Computed values

Within rev-vdW-DF2, scission of surface-bound Rh(C2H5)(CO)2 into surface-bound Rh(CO)2 and C2H5 on Rh(111) is found to have a breaking Rh-C bond distance at the TS of 2.21 Å, a ν‡ (magnitude of the imaginary frequency, fixed slab) of 48 cm-1, a net adsorbate charge at the transition state from Bader analysis of -0.44 e and a ZPE correction to the forward barrier of -0.06 eV. Within rev-vdW-DF2, Rh–ligand bond breaking in Rh(CH3C(O)CC(CH3)O)(CO)2* to produce Rh(CO)2* + CH3C(O)CC(CH3)O* on the Al/Rh-terminated RhAl(110) slab is found to have a breaking Rh-C bond distance at the TS of 2.31 Å, a ν‡ (magnitude of the imaginary frequency, fixed slab) of 27 cm-1, a net adsorbate charge at the transition state from Bader analysis of -1.90 e and a ZPE correction to the forward barrier of 0.00 eV. the reaction Rh(C2H4)(Cp)* → Rh(Cp)* + C2H4* on Si-terminated MnP-type RhSi(011) (axes b < a < c) was studied in rev-vdW-DF2, where its breaking Rh-C bond distance at the TS equals 2.85 Å, its ν‡ (magnitude of the imaginary frequency, fixed slab) equals 124 cm-1, its net adsorbate charge at the transition state from Bader analysis equals -0.06 e and its ZPE correction to the forward barrier equals -0.06 eV.